Crystal & Case & Functional & Remark & Result \\
\hline
Cu(111)-supported Sb3 cluster & most stable isomer lying flat on the surface & r2SCAN+rVV10 & - & shortest Sb-Sb distance within the cluster 2.96 Å; shortest distance to a surface Cu atom 2.56 Å; net Bader charge on the cluster 0.24 e; net Hirshfeld spin moment on the cluster 0.0 μB; adhesion energy against the free cluster frozen in this shape (positive if bound) 5.94 eV \\
a 2-atom Sb cluster on bare tetragonal W2N(001), of the β-Mo2N type & lowest flat-lying form & PBEsol & the surface is metastable, as it has a lower form & shortest Sb-Sb distance within the cluster 2.78 Å; shortest distance to a surface W atom 2.76 Å; net Bader charge on the cluster -0.33 e; net Hirshfeld spin moment on the cluster 0.0 μB; adhesion energy against the free cluster frozen in this shape (positive if bound) 5.21 eV \\
Mo(110)-supported Sb3 cluster & most stable isomer lying flat on the surface & r2SCAN+rVV10 & - & shortest Sb-Sb distance within the cluster 3.27 Å; shortest distance to a surface Mo atom 2.69 Å; net Bader charge on the cluster -0.92 e; net Hirshfeld spin moment on the cluster 0.0 μB; adhesion energy against the free cluster frozen in this shape (positive if bound) 12.08 eV \\
Sb3 supported on H-capped Si(111), with a single H atom per top-layer Si atom & lowest-energy non-flat-lying structure & r2SCAN+rVV10 & - & shortest Sb-Sb distance within the cluster 2.70 Å; shortest distance to a surface H atom 2.95 Å; net Bader charge on the cluster 0.05 e; net Hirshfeld spin moment on the cluster 0.9 μB; adhesion energy against the free cluster frozen in this shape (positive if bound) 0.35 eV \\